First-principles data

tetragonal FeCoAl4 (space group P4/mmm) by DFT (PBEsol) → shear modulus μ 76 GPa, modulus of elasticity 197 GPa
orthorhombic La2Co4Cu5Ag (space group Cmmm) by DFT (r2SCAN) → energy relative to the most stable decomposition products 80 meV/atom, total DOS at the Fermi energy 0.50 per eV per atom
SrPb (space group Cmcm) by DFT (r2SCAN) → density 6.70 g/cm³, energy relative to the most stable decomposition products -73 meV/atom, cohesive energy Ec 3.03 eV per atom, total DOS at the Fermi energy 0.34 per eV per atom
monoclinic AcTaO4 (space group C2/c) by hybrid DFT (HSE06) → calculated E_gap 5.9 eV
monoclinic CuCdO2 (space group C2/m), start: HSE06 by DFT (HSE06) → energy gap Eg of the HSE06 starting point for one-shot GW 1.92 eV
tetragonal NiPdF4 (space group P-421m) by r2SCAN+U → enthalpy of formation -1.9 eV per atom
CuO (space group P42/m) by r2SCAN+U → K0 179 GPa
LaAlZrO5 (space group C2/c) by DFT (r2SCAN) → magnetic moment per atom 0.0 μB/atom
CoSc2ZrO6 (space group Ibca) by r2SCAN+U → maximum atomic magnetic moment μ_max 2.60 μ_B, Js 0.00 T, ferromagnetic stabilization energy relative to the lowest competing magnetic order -2 meV per magnetic atom
orthorhombic LaVMnB6 (space group Imm2) by DFT (r2SCAN) → mean atomic volume 10 Å^3/atom
FeHSe2 (space group Pca21) by DFT (r2SCAN) (remark: the magnetic order is undecided) → maximum atomic magnetic moment μ_max 0.93 μ_B, Js 0.00 T, ferromagnetic stabilization energy relative to the lowest competing magnetic order -0.4 meV per magnetic atom
CuAuSe (space group P21/m) by r2SCAN+rVV10 → density 10.06 g/cm³, energy relative to the most stable decomposition products 33 meV/atom, cohesive energy Ec 3.64 eV per atom, total DOS at the Fermi energy 0.35 per eV per atom